Calculated properties

In1 Sr2 Zn6 (P-3m1) / HSE06 / volume: 22.0 Å^3/atom
As2 Co1 O6 (11-20) (P-31m), 9.6 Å slab / HSE06 (remark: not the ground state) / CBM depth below vacuum: 4.83 eV
Au14 Cu1 Ge1 (Amm2), Cu(Au)^0 center (site 2 of 7), 32-site supercell, all Δμ = 0 relative to the elemental phases / HSE06 (remark: doubtful: it includes the strain energy of another functional's geometry) / formation enthalpy: -0.07 eV
Ge1 In2 (Fm-3m) / PET-OMAD-S (machine-learned potential) / volume: 25.9 Å^3/atom
Al1 Ga2 P1 Sb2 (P1), Sn(P) center (next to 3 Al and 1 Ga), site fraction 1/6 / r²SCAN / a-axis length: 4.208 Å / cell parameter along the b axis: 8.430 Å / lattice constant c: 9.413 Å / average bond length at the dopant site (4 nearest neighbors): 2.657 Å / relative change in mean atomic volume: 1.984 %
Pd3 Pt1 Sr2 (R-3m), Zn(Pt) center, site fraction 1/4 / LDA / DOS near EF (about ±0.4 eV): 0.473 states/eV per atom
Ni1 O2 (P63mc), two-dimensional (2D) nanosheet, 2L / HSE06+D3 / cleavage energy Ecl: 0.29 J m⁻²
Co4 Ir1 Ru2 (11-20) (R3m), 6.5 Å slab / GGA-PBEsol / DOS near EF (about ±0.2 eV): 1.343 states/eV per atom / spin polarization ratio near the Fermi energy: -21.00 % / maximum local spin moment: 1.788 μ_B
Cd3 Se1 Te4 Zn2 (100) (Imm2), 8.8 Å slab / HSE06 / E_surf: 0.23 J m⁻²
Ba3 Ir1 O6 (010) (C2/m), 9.0 Å slab / HSE06 (remark: not the ground state; doubtful: the cells may differ in a second way, such as a distortion that only some of them made, so their differences needn't come from the stated change) / calculated band-gap energy: 1.15 eV
Sn2 Zn1 (Fm-3m), Hg(Zn) center, site fraction 1/8 / BEEF-vdW / substitution energy E_sub: 0.48 eV
delta-Pd2Al3 (P-3m1) / EAM (force field) / volume: 17.7 Å^3/atom
D0c Pt3Al, Pd(Al) center, site fraction 1/8 / HSE12s / DOS near EF (about ±0.4 eV): 0.584 states/eV per atom
F4 In1 Sc1 (C2/c), Hg(In) center, site fraction 1/6 / LDA / calculated largest energy gap near the Fermi level: 2.037 eV / calculated energy gap between occupied and unoccupied states: 0.000 eV
C4 La3 Rh1 (P-1) / GGA-PBEsol / calculated band-gap energy: 0.00 eV
LiCu2Ag2Zn4 (Immm) / SevenNet-0 (machine-learned potential) / formation enthalpy: -0.09 eV/atom
Ir1 O4 Sc1 (P21/c), Pd(Ir) center, site fraction 1/8 / GGA-PBEsol (remark: doubtful: the cell isn't fully relaxed) / substitution energy E_sub: 1.37 eV
Al3 Co1 Pd2 (P4/mmm) / WC / DOS near EF (about ±0.4 eV): 0.416 states/eV per atom / spin polarization ratio near the Fermi energy: 4.40 % / maximum local spin moment: 0.475 μ_B
As1 Ga1 S1 Zn1 (11-20) (R3m), 13.7 Å slab / HSE06 / CBM depth below vacuum: 3.49 eV
Cd4 S3 Te1 (Pm), V(Cd)^0 center (site 2 of 4), 32 atoms per supercell / AM05 / calculated largest energy gap near the Fermi level: 1.077 eV / calculated energy gap between occupied and unoccupied states: 0.000 eV
In6 S2 Se3 Te1 (Cm) / r²SCAN / calculated minimum direct energy gap: 0.934 eV
Hg2 S3 Zn1 (010) (Cmc21), 3.5 Å slab / r²SCAN / E_surf: 0.24 J m⁻²
Mo1 Se3 Te1 V1 (P3m1), Bi(V) center, site fraction 1/4 / HSEsol / total magnetization of the cell: 4.354 μ_B / maximum local spin moment: 1.497 μ_B
Cd2 Mg1 O5 Zn2 (Cm), Hg(Zn) center (site 2 of 2), site fraction 1/6 / LDA / calculated energy gap between occupied and unoccupied states: 0.162 eV
Ba2 Ca1 Mo1 O6 (010) (C2/m), 8.8 Å slab / HSE12s+SOC / calculated minimum direct energy gap: 3.393 eV
La6RhCo2 (P-31m), (11-20) surface, 3.5 Å film / HISS / DOS near EF (about ±0.2 eV): 0.873 states/eV per atom
Pb8 S1 Se5 Te2 (F222) / r²SCAN / volume: 30.5 Å^3/atom
Ga1 H2 K1 (001) (Cmcm), 4.5 Å slab / GGA-PBEsol / E_surf: 0.43 J m⁻²
Cl1 Ni1 O3 Sr2, thin (100)-oriented layer, approx. thickness 8 Å, Co instead of the outermost Ni / HSE06 / maximum local spin moment: 2.922 μ_B
Co1 Fe5 Pt4 (110) (Pmmm), 4.3 Å slab / GGA-PBEsol / calculated band-gap energy: 0.00 eV
Al6 Sr1 Zn2 (P4/mmm), Eu(Sr) center, site fraction 1/4 / HSE06 / DOS near EF (about ±0.4 eV): 0.353 states/eV per atom / spin polarization ratio near the Fermi energy: -0.18 % / total magnetization of the cell: 7.451 μ_B / maximum local spin moment: 6.977 μ_B
Mo2 Ta2 W3, thin (10-11)-oriented layer, thickness ≈ 11 Å, indices referred to the ordered cell, Nb substituted for the outermost Ta / HSE06 / calculated band-gap energy: 0.00 eV